Calculated properties

MACE-MPA-0 (machine-learned potential) predicts that a neutral vacant As site (site 1 of 3) in Al4As3Bi (P3m1) (relative to the pure elements, supercell of 32 atoms) has a formation energy of 3.53 eV.
GGA-PBEsol predicts that In substituting for Sc in Sc2GaN3 (P-3m1) (1 in 8) has an energy of substitution of 4.75 eV.
GGA-PBEsol predicts that La2HgPbSi2(010) surface (Imm2) (d_slab = 6.8 Å) has a mean nearest-neighbour (NN) spacing of 2.773 Å, a separation of the film's two opposite outermost atomic planes of 4.978 Å and a minimum atomic pair distance r_min of 2.461 Å.
GGA-PBE gives a neutral native O interstitial in Fe2TeSO8F2 (C2) (relative to the pure elements, supercell of 28 atoms) (remark: doubtful: it includes the strain energy of another functional's geometry) a formation energy of 2.07 eV.
PET-MAD-S 1.6 (machine-learned potential) gives BeZn3S3Se (R3m) a G_VRH of 37.41 GPa, an E_VRH of 96.19 GPa, a C11 of 128.0 GPa, a C12 of 49.95 GPa, a C13 of 41.07 GPa and a C33 of 154.0 GPa.
GGA-PBE predicts that Re at the Mo position in a sheet of MoS2 (substitution level 1/12) has a cell length a of 3.195 Å, a z_max − z_min of the atomic positions of 3.112 Å, a mean distance between the dopant and its 6 nearest neighbours of 2.389 Å and a relative variation of the area per atom of 0.812 %.
GGA-PBE gives a (001)-oriented surface of galena (PbS) (d_slab = 15.0 Å) an EA of 3.54 eV. Experiment gives PbS (Fm-3m) an electron affinity of 4.6 eV (300 K).
HSE06 hybrid DFT gives an atomically thin sheet of HfS3 an EA of 4.55 eV.
GGA-PBEsol predicts that the (111) surface of Nb (Im-3m) (5.6 Å film) has a density of electronic states g(E) within roughly 0.2 eV on either side of the Fermi level of 0.828 states/eV per atom.
GGA-PBE predicts that β-TaNO has an E_f of -1.93 eV per atom.
GGA-PBEsol predicts that Li at the Ge position (3-fold site) in a sheet of Ge2PBr (12.5% Li doping) has a computed widest DOS gap near the Fermi level E_F of 0.387 eV and a computed energy gap between occupied and unoccupied states of 0.000 eV.
PBE0@PBE predicts that the (100) surface of anhydrite (CaSO4) (Cmcm) (7.0 Å film) has an EA of 0.94 eV.
vdW-DF2 gives a neutral vacant O site in rock-salt NiO (oxygen-rich, 32 atoms/cell) (remark: doubtful: it includes the strain energy of another functional's geometry) a formation energy of 1.81 eV.
GGA-PBEsol predicts that SnGeSi(010) surface (Cm) (4.2-Å-thick slab passivated with hydrogen) has an EA of 3.09 eV.
GGA-PBEsol predicts that MnNiSeTe(11-20) surface (P3m1) (d_slab = 5.8 Å) has a vacuum work function of 4.97 eV.
DFT-LDA predicts that the (10-10) surface of NiAs-type CrSb (P63/mmc) (13.5 Å film) has a DOS spin polarization near E_F of 27.14 % and a largest single-site spin moment (m_max) of 2.621 μB.
GGA-PBEsol predicts that CrMoCN (P-6m2) has a volume of 9.0 Å^3/atom.
GGA-PBEsol gives a neutral vacant Al site in Ga3AlAs4 (R3m) (relative to the pure elements, supercell of 32 atoms) a formation energy of 3.60 eV.
DFT-LDA gives Bi at the Ti position in tetragonal PbTiO3 (P4mm) (substitution level 1/6) (remark: doubtful: it includes the strain energy of another functional's geometry) an energy of substitution of 7.72 eV.
PET-OMAD-S (machine-learned potential) gives the (11-20) surface of wurtzite InN (P63mc) (9.0 Å film) a surface energy σ of 1.43 J/m2.
GGA-PBEsol predicts that Cs4Si2AsP3 (Cm) has an electron band mass of 0.56 m₀.
PBE+D3(BJ) predicts that Cd at the In position in 2H-InSe (P63/mmc) ((0001)-oriented, in-plane biaxial strain of -4.5%, 1 of 16 sites doped) (remark: doubtful: the moment doesn't fit the electron count, so bands are partly filled on this k-mesh) has a total spin magnetic moment of the cell of 0.551 μB and a largest single-site spin moment (m_max) of 0.027 μB.
GGA-PBE predicts that LaRu2P2(101) surface (I4/mmm) (d_slab = 3.8 Å) has a density of electronic states g(E) within roughly 0.2 eV on either side of the Fermi level of 1.052 states/eV per atom.
GGA-PBE predicts that L12 TiZn3 (Pm-3m) has a density of electronic states g(E) within roughly 0.4 eV on either side of the Fermi level of 0.695 states/eV per atom.